Calculated properties

Mg2Cd2S3Te (space group R3m, No. 160); vdW-DF-C09 (remark: without LO-TO splitting); highest zone-center phonon: 379 cm⁻¹
Re3Si (space group Fm-3m); HSE06 hybrid DFT (remark: without LO-TO splitting); highest zone-center phonon: 247 cm⁻¹
FeBi2F8 (space group C2/m, No. 12); PET-OMat-S (machine-learned potential) (remark: without LO-TO splitting); highest zone-center phonon: 507 cm⁻¹
Mg3CdSnO6 (space group R3m); PET-OMat-S (machine-learned potential) (remark: without LO-TO splitting); highest zone-center phonon: 644 cm⁻¹